DFT results

1. orthorhombic C<sub>4</sub>Si<sub>3</sub> (Imm2): GFN1-xTB (tight binding) electronic density of states near the Fermi level (within about 0.4 eV) 0.097 states/eV per atom
2. orthorhombic GeIr<sub>2</sub>SiTi<sub>2</sub> (Pmn2<sub>1</sub>): hybrid DFT (HSE06) electronic density of states near the Fermi level (within about 0.4 eV) 0.502 states/eV per atom, ΔE<sub>mix</sub> vs. Pnma TiIrSi and Pnma TiIrGe 2.683 meV per atom
3. orthorhombic Nb<sub>2</sub>S<sub>8</sub>VW (Pmm2): HLE17 (remark: doubtful: a missing or small moment may come from starting with too little spin, or none) electronic density of states near the Fermi level (within about 0.4 eV) 0.630 states/eV per atom
4. monoclinic RuV<sub>11</sub> (C2/m), point defect Ta<sub>V</sub> (site 3 of 5), substituted fraction x = 1/22: BEEF-vdW electronic density of states near the Fermi level (within about 0.4 eV) 1.322 states/eV per atom
5. hexagonal Ag<sub>2</sub>Al<sub>3</sub>Ni (P-6m2), point defect V<sub>Al</sub><sup>0</sup> (3-fold site), simulation box of 24 atoms: MVS electronic density of states near the Fermi level (within about 0.4 eV) 0.329 states/eV per atom
6. monoclinic As<sub>2</sub>PPd<sub>8</sub> (C2/m): DFT (PBEsol) electronic density of states near the Fermi level (within about 0.4 eV) 0.355 states/eV per atom, G<sub>H</sub> 27.32 GPa, VRH Young's modulus 77.87 GPa, isotropic Poisson ratio (VRH) 0.425, polycrystalline longitudinal sound velocity 4.448 km/s, transverse wave speed c<sub>T</sub> in a polycrystalline solid 1.605 km/s
7. orthorhombic Ag<sub>6</sub>AlCu<sub>5</sub> (Amm2), point defect V<sub>Cu</sub><sup>0</sup> (next to 4 Ag, 2 Al and 6 Cu), simulation box of 36 atoms: BEEF-vdW electronic density of states near the Fermi level (within about 0.4 eV) 0.308 states/eV per atom
8. Sc8BiSb5 (I-4): AM05 electronic density of states near the Fermi level (within about 0.4 eV) 0.974 states/eV per atom